| crystal | symmetry | system | method | result |
|---|---|---|---|---|
| Sr4Mg2In6Al7Cd | P-42m | far pair | DFT (PBEsol) | N(E) within ~0.4 eV of E_F 0.290 states/eV per atom |
| ordered Hf₀.₅Ti₀.₅Se₁.₅Te₀.₅ | No. 11 | Ta(Ti) defect, 1 in every 4 substituted | vdW-DF-cx | N(E) within ~0.4 eV of E_F 0.448 states/eV per atom |
| TaNb5C3 | R3 | Ti substituting for Ta, 1 in 4 | hybrid DFT (HSE06) | N(E) within ~0.4 eV of E_F 0.261 states/eV per atom |
| TaW₇ | No. 115 | V(W)⁰ defect (site 1 of 3), simulation box of 32 atoms | hybrid DFT (HSE06) | N(E) within ~0.4 eV of E_F 0.509 states/eV per atom |
| Te₆V₂Zr | - | P(Te) defect (next to 2 V and 1 Zr) in a sheet, 1 in every 18 substituted | r2SCAN+D3(BJ)-ATM | N(E) within ~0.4 eV of E_F 0.479 states/eV per atom; largest on-site spin moment 1.725 μB |
| Cu₂InPd | No. 123 | Cu(Pd)⁰ defect, simulation box of 32 atoms | mTASK | N(E) within ~0.4 eV of E_F 0.324 states/eV per atom |
| Mg3La3PdAu2 | P31m | neutral La-on-Mg antisite, 54-atom cell | hybrid DFT (HSE06) | N(E) within ~0.4 eV of E_F 0.713 states/eV per atom |
| yttrium disilicide (YSi₂) | No. 191 | Cu(Si) defect, 1 in every 16 substituted | optB88-vdW | N(E) within ~0.4 eV of E_F 0.465 states/eV per atom |
| Cu₃Ga₄IrSr₂ | No. 115 | V(Sr)⁰ defect, simulation box of 30 atoms | DFT (r2SCAN) | N(E) within ~0.4 eV of E_F 0.491 states/eV per atom |
| alpha-tantalum | - | - | DFT (r2SCAN) | N(E) within ~0.4 eV of E_F 1.295 states/eV per atom |
| Au₂Nb | No. 139 | W(Nb) defect, 1 in every 9 substituted | r2SCAN+D3(BJ)-ATM | N(E) within ~0.4 eV of E_F 0.629 states/eV per atom |
| Heusler Co2MnGa | Fm-3m | Al substituting for Ga, 1 in 8 | DFT (r2SCAN) | N(E) within ~0.4 eV of E_F 0.781 states/eV per atom; near-E_F spin polarization 8.58 %; net spin magnetic moment per cell 35.17 μB; largest on-site spin moment 3.041 μB |
| CInNi₃ | No. 166 | Cl(C) defect, 1 in every 7 substituted | DFT (r2SCAN) | N(E) within ~0.4 eV of E_F 0.425 states/eV per atom |
| HfRh₆Sb | No. 123 | Cu(Rh) defect (site 2 of 2), 1 in every 24 substituted | hybrid DFT (HSE06) | N(E) within ~0.4 eV of E_F 0.469 states/eV per atom |
| Zr4VCN4 | P1 | neutral N vacancy (site 4 of 4), 30-atom cell | v2-sregTM | N(E) within ~0.4 eV of E_F 0.423 states/eV per atom |
| Hf₃InRh₄ | No. 166 | Hf(Rh)⁰ defect (8-fold site), simulation box of 32 atoms | hybrid DFT (HSE06) | N(E) within ~0.4 eV of E_F 0.522 states/eV per atom |